DFT results

compound & system & method & remark & segregation energy E_seg with respect to the same type of site at a depth of 4.6 Å (negative if this site is favoured) [eV] \\
\hline
Br_Mo defect 1.7 Å beneath the Si-terminated hexagonal MoSi₂(101̄1) surface & structural relaxation displaces bromine from the site & r2SCAN+rVV10 on rescaled rev-vdW-DF2 geometries & the same calculation in rev-vdW-DF2 missed its lab check on pure metals; a host atom moved far off its site; metastable, as a structure with a displaced host atom lies lower; reference state: a host atom moved far off its site & -4.71 \\